[r2SCAN+rVV10] Cs6H2Br3F (space group C2/m): distance to the next valence band = 0.00 eV
[r²SCAN] SrLaGaO4 (space group I4mm): distance to the next valence band = 0.06 eV
[r²SCAN] CsHgInF6 (space group Imma): distance to the next valence band = 0.58 eV
[r²SCAN] Cs3LuSb2O6 (space group P-3m1): distance to the next valence band = 0.82 eV
[r²SCAN] SrGeO3 (space group C2/c): distance to the next valence band = 0.15 eV
[r2SCAN+rVV10] Tl3PmBi2S6 (space group C2/m): distance to the next valence band = 0.62 eV
[r2SCAN+rVV10] K2Hg3Ge2Se8 (space group Aea2): distance to the next valence band = 0.04 eV
[r2SCAN+rVV10] Cs3Ho2Br9 (space group R-3c): distance to the next valence band = 0.06 eV
[r2SCAN+rVV10] C8H9NO2 (space group P21/c): distance to the next valence band = 0.00 eV
[r²SCAN] PrMoO4Cl (space group P21/c): distance to the next valence band = 0.02 eV
[r²SCAN] SmDy2YN4 (space group P2/m): distance to the next valence band = 0.00 eV
[r2SCAN+rVV10] C30H36N2O2 (space group P-1): distance to the next valence band = 0.04 eV
[r2SCAN+rVV10] FrK2Ag3Bi2 (space group R-3m): distance to the next valence band = 0.00 eV
[r2SCAN+rVV10] C11H11N3O4 (space group P-1): distance to the next valence band = 0.00 eV
[r²SCAN] BaAlSi4O3N5 (space group Cmc21): distance to the next valence band = 0.03 eV
[r²SCAN] 3R-CuInO2: distance to the next valence band = 0.31 eV
[r²SCAN] Na2PrHoS4 (space group P2/m): distance to the next valence band = 0.00 eV
[r2SCAN+rVV10] Cs3Nb2S11 (space group P21/c): distance to the next valence band = 0.00 eV
[r2SCAN+rVV10] Cs5AgBi2 (space group R-3m): distance to the next valence band = 0.25 eV
[r2SCAN+rVV10] Li2Nb4O11 (space group C2/m): distance to the next valence band = 0.13 eV
[r2SCAN+rVV10] C7H5Br2NO (space group P212121): distance to the next valence band = 0.00 eV
[r²SCAN] VO2F (space group Cc): distance to the next valence band = 0.00 eV
[r²SCAN] Ga2AsS4 (space group P4/nnc): distance to the next valence band = 0.00 eV
[r2SCAN+rVV10] C7H14ClNS2Sn (space group P-1): distance to the next valence band = 0.01 eV
[r²SCAN] Cs2RbAlH6 (space group Fm-3m): distance to the next valence band = 0.00 eV
[r²SCAN] CaZrWO6 (space group P-31c): distance to the next valence band = 0.00 eV
[r²SCAN] Ba(IO3)2 (space group C2/c): distance to the next valence band = 0.02 eV
[r2SCAN+rVV10] Rb2CaHg2Se4 (space group C2/m): distance to the next valence band = 0.00 eV
[r2SCAN+rVV10] ZnTe (space group P6422): distance to the next valence band = 0.39 eV
[r2SCAN+rVV10] C21H30AgF6Sb (space group R3): distance to the next valence band = 0.00 eV
[r²SCAN] Ga2Al4O8(O2) (space group Pnnm): distance to the next valence band = 0.00 eV
[r2SCAN+rVV10] C5H5NIBr (space group P-1): distance to the next valence band = 0.00 eV